Simulation summary

Formula & Space group & Case & Method & Remark & Result \\
\hline
Co$_{3}$IrAl$_{4}$ & Pmmm, orthorhombic & - & HSE06 & - & energy of formation -0.6 eV per atom \\
CuHf$_{2}$Bi$_{3}$ & P-4m2, tetragonal & substitutional Zn impurity at the Cu site (ZnCu), 1 out of 4 & HSE06 & doubtful: it includes the strain energy of another functional's geometry & substitution energy -0.3 eV \\
ordered HgGe$_{0.5}$Si$_{0.5}$As$_{2}$ & I-4, tetragonal & substitutional Ag impurity at the Hg site (AgHg) (site 1 of 2), 1 out of 8 & r²SCAN & - & lattice constant a 5.949 Å; lattice constant c 11.11 Å; mean distance from the doped site to its 4 nearest neighbours 2.559 Å; change in volume per atom -0.832 % \\
Y$_{3}$ScIn$_{4}$ & P4/mmm, tetragonal & (1 1 0) surface, film thickness 10.3 Å & r²SCAN & - & density of states within about 0.2 eV of the Fermi level 0.787 states/eV per atom \\
Fe$_{3}$Al$_{2}$Si$_{3}$ & P-1, triclinic & substitutional Cu impurity at the Al site (CuAl) (13-fold site), 1 out of 8 & LDA & - & largest spin moment on one atom 0.000 μB \\
HfSn2S6 & P-31m & sheet, 2 layers & HISS & - & theoretical band gap 2.3 eV \\
VCrMnSi & F-43m & - & PBEsol & - & volume 11 Å³ per atom \\
ZrIr$_{2}$Zn & Fm-3m, cubic & neutral Zn-on-Ir antisite (ZnIr), 32-site supercell, all Δμ = 0 relative to the elemental phases & r²SCAN & - & defect formation energy 1.3 eV \\